Calculated properties

PdIn10S10 (space group Pbam); HSE06; calculated least direct gap 0.32 eV; calculated band gap with spin-orbit coupling 0.32 eV; calculated least direct gap with spin-orbit coupling 0.32 eV
AgC2N3 (space group P3_121, #152); HSE06; calculated least direct gap 4.51 eV; calculated band gap with spin-orbit coupling 4.32 eV
Bi2PdO4 (space group P4/ncc, #130); HSE06; calculated least direct gap 2.11 eV; calculated band gap with spin-orbit coupling 1.43 eV; calculated least direct gap with spin-orbit coupling 2.06 eV
Li2B10H10 (space group P6_422, #181); HSE06; calculated least direct gap 6.04 eV; calculated band gap with spin-orbit coupling 6.01 eV
RbTlCdSe2 (space group C2/m); r2SCAN+rVV10; calculated least direct gap 1.96 eV; calculated band gap with spin-orbit coupling 1.45 eV
CaBiRhO6 (space group P-31c); HSE06; calculated least direct gap 0.93 eV
CsSrVI6 (space group C2, #5); HSE06; calculated least direct gap 2.12 eV; calculated band gap with spin-orbit coupling 1.88 eV
C11H18N4O2S2 (space group P-1); HSE06; calculated least direct gap 3.54 eV; calculated band gap with spin-orbit coupling 3.51 eV
Cs2Cd(SeO3)2 (space group R-3m); HSE06; calculated least direct gap 5.52 eV; calculated band gap with spin-orbit coupling 5.32 eV
CsPrS2 (space group R-3m, #166); HSE06 (remark: 4f levels left out); calculated least direct gap 3.39 eV
Cs3NdAs2O6 (space group P-3m1, #164); r2SCAN (remark: 4f levels left out); calculated least direct gap 3.64 eV
Rb2SBr6 (space group Fm-3m, #225); HSE06; calculated least direct gap 2.35 eV; calculated band gap with spin-orbit coupling 1.91 eV
YBiOSe2 (space group P4/nmm); HSE06; calculated least direct gap 1.04 eV; calculated band gap with spin-orbit coupling 0.39 eV; calculated least direct gap with spin-orbit coupling 0.40 eV
K2TlAuCl6 (space group P-1); HSE06; calculated least direct gap 1.81 eV; calculated band gap with spin-orbit coupling 1.19 eV; calculated least direct gap with spin-orbit coupling 1.70 eV
K3HgMn2Cl9 (space group P-3m1, #164); HSE06; calculated least direct gap 2.86 eV; calculated band gap with spin-orbit coupling 2.80 eV
C13H13BrO3 (space group Cc, #9); HSE06; calculated least direct gap 4.98 eV; calculated band gap with spin-orbit coupling 4.98 eV